Crystal, System, Functional, Remark, Thermodynamic threshold energy at 0 K [eV]
gas-phase dissociative ionization e⁻ + TeH(OtBu) → TeH + OtBu⁺ (rearranged) + 2 e⁻, -, ωB97M-V//ωB97X-D3(BJ), not checked against measurements, 7.86
gas-phase dissociative ionization e⁻ + TaF4(SMe) → TaF4 + SMe⁺ (rearranged) + 2 e⁻, -, ωB97M-V//ωB97X-D3(BJ), not checked against measurements, 11.07
the gas-phase ion-pair formation e⁻ + LaCl2(NEt2) → LaCl2⁻ + NEt2⁺ (rearranged) + e⁻, -, PBE0-D3(BJ)//ωB97X-D3(BJ), not checked against measurements, 7.65
gas-phase ion-pair formation e⁻ + Cu(nacnac)(CNMe) → Cu(CNMe)⁻ (as loosely held pieces) + nacnac⁺ (rearranged) + e⁻, "CNMe: methyl isocyanide, nacnac: N,N'-dimethyl-2,4-pentanediiminato", B2GP-PLYP-D3(BJ)//ωB97X-D3(BJ), not checked against measurements, 8.18
gas-phase dissociative ionization e⁻ + RhCp(vtms) → RhCp + SiMe3(vinyl)⁺ + 2 e⁻, vtms: vinyltrimethylsilane, PBE0-D3(BJ)//ωB97X-D3(BJ), not checked against measurements, 11.20
gas-phase dissociative electron attachment e⁻ + Ru(NH2)(hfac)(CO)2 → Ru(hfac)(CO)2⁻ + NH2, hfac: hexafluoroacetylacetonato, r2SCAN-D4//ωB97X-D3(BJ), not checked against measurements, -0.51
gas-phase dissociative ionization e⁻ + WO2(NMe2)2 → WO2(NMe2) + NMe2⁺ (rearranged) + 2 e⁻, -, ωB97M-V//ωB97X-D3(BJ), not checked against measurements, 9.54
gas-phase dissociative electron attachment e⁻ + AsCl2(OiPr) → AsCl(OiPr)⁻ + Cl, -, ωB97M-V//ωB97X-D3(BJ), not checked against measurements, 2.04
gas-phase dissociative electron attachment e⁻ + Si(NMe2)2(OH) → Si(NMe2)(OH) + NMe2⁻, -, CCSD(T)//ωB97X-D3(BJ), not checked against measurements, 1.37
gas-phase dissociative electron attachment e⁻ + SiMe3(hfac) → SiMe3 + hfac⁻, hfac: hexafluoroacetylacetonato, r2SCAN-D4//ωB97X-D3(BJ), not checked against measurements, 0.34
the gas-phase dissociative ionization e⁻ + NbCl5(thf) → NbCl5 + THF⁺ + 2 e⁻, thf: tetrahydrofuran, PBE0-D3(BJ)//ωB97X-D3(BJ), not checked against measurements, 9.97
gas-phase dissociative ionization e⁻ + Pt(MeCp)HMe2 → Pt(MeCp)HMe⁺ + CH3 + 2 e⁻, -, B2GP-PLYP-D3(BJ)//ωB97X-D3(BJ), not checked against measurements, 9.14
the gas-phase dissociative ionization e⁻ + LaCl2(SMe) → LaCl2 + SMe⁺ (rearranged) + 2 e⁻, -, CCSD(T)//ωB97X-D3(BJ), not checked against measurements, 11.61
the gas-phase ion-pair formation e⁻ + SeMe(tBu) → Se(tBu)⁻ + CH3⁺ + e⁻, -, B2GP-PLYP-D3(BJ)//ωB97X-D3(BJ), not checked against measurements, 10.51
gas-phase dissociative ionization e⁻ + AcOnBu → CH3CH2CH2CH2OCO⁺ + CH3 + 2 e⁻, parent molecule: butyl acetate, CCSD(T)//ωB97X-D3(BJ), -, 10.86
the gas-phase dissociative electron attachment e⁻ + TeCl(NEt2) → Te(NEt2)⁻ + Cl, -, B2GP-PLYP-D3(BJ)//ωB97X-D3(BJ), not checked against measurements, 1.08